Calculated properties

monoclinic AgIrS2 (P21/m) by r²SCAN -> bulk over shear modulus 3.73, longitudinal sound speed 4.37 km/s, transverse sound speed 1.94 km/s, mean sound speed 2.19 km/s, Debye temperature 242 K, minimum lattice thermal conductivity 0.63 W/(m K)
monoclinic Sr3CaNb2O9 (P21/c) by r²SCAN -> bulk over shear modulus 1.90, longitudinal sound speed 6.62 km/s, transverse sound speed 3.68 km/s, mean sound speed 4.10 km/s, Debye temperature 509 K, minimum lattice thermal conductivity 1.4 W/(m K)
orthorhombic BaAg2InGa (Imm2) by r²SCAN (remark: metallic, and in good metals electrons carry most of the heat) -> bulk over shear modulus 2.73, longitudinal sound speed 3.31 km/s, transverse sound speed 1.64 km/s, mean sound speed 1.84 km/s, Debye temperature 187 K, minimum lattice thermal conductivity 0.43 W/(m K)
YCrW2O8 (P2/c) by r2SCAN+U -> bulk over shear modulus 2.63, longitudinal sound speed 5.99 km/s, transverse sound speed 3.01 km/s, mean sound speed 3.37 km/s, Debye temperature 442 K, minimum lattice thermal conductivity 1.3 W/(m K)
orthorhombic HfZnAl (Imma) by r²SCAN (remark: metallic, and in good metals electrons carry most of the heat) -> bulk over shear modulus 1.35, longitudinal sound speed 5.25 km/s, transverse sound speed 3.20 km/s, mean sound speed 3.53 km/s, Debye temperature 413 K, minimum lattice thermal conductivity 1.0 W/(m K)
trigonal Y2CF2 (P-3m1) by r²SCAN -> bulk over shear modulus 1.66, longitudinal sound speed 6.60 km/s, transverse sound speed 3.81 km/s, mean sound speed 4.23 km/s, Debye temperature 515 K, minimum lattice thermal conductivity 1.3 W/(m K)
Sr3Al2P4 (Pnnm) by r2SCAN+rVV10 -> bulk over shear modulus 1.53, longitudinal sound speed 5.57 km/s, transverse sound speed 3.30 km/s, mean sound speed 3.65 km/s, Debye temperature 372 K, minimum lattice thermal conductivity 0.79 W/(m K)
rhombohedral BaSrNiGe (R3m) by r2SCAN+rVV10 (remark: metallic, and in good metals electrons carry most of the heat) -> bulk over shear modulus 2.76, longitudinal sound speed 2.68 km/s, transverse sound speed 1.33 km/s, mean sound speed 1.49 km/s, Debye temperature 138 K, minimum lattice thermal conductivity 0.29 W/(m K)